Formula; Symmetry; System; Functional; Remark; Result; expt.
monoclinic BaHfAsPO₈; Cm; +1.6% equibiaxial strain in (100); r²SCAN; doubtful; hole mass (harmonic mean over directions) 3.776 m_e; -
hexagonal xenon; P6₃/mmc; at 1.5 GPa; HSE06+BSE; -; "binding energy of the lowest direct exciton 0.892 eV; energy of the lowest bright exciton 6.606 eV; refractive index at 589 nm with excitons 1.774"; Xe (solid, Fm-3m) at ambient pressure: exciton binding energy = 1 eV (Γ(3/2) exciton series, VUV absorption exciton series), refractive index = 1.49 (40 K)
orthorhombic Cd₂HgZnSe₄; Imm2; -; PET-OMat-S (machine-learned potential); -; "shear modulus (Hill average) 17.05 GPa; Young's modulus (Hill average) 45.47 GPa; highest zone-centre vibration of the computed cell 181.6 cm⁻¹; energy relative to the Amm2 order -1.934 meV/atom; Poisson's ratio (Hill average) 0.333; longitudinal speed of sound in a polycrystal 3.405 km/s"; -
tetragonal Sc₄MoIr₃; I4/mmm; -; rev-vdW-DF2; doubtful; net magnetic moment 0.08 μB/atom; -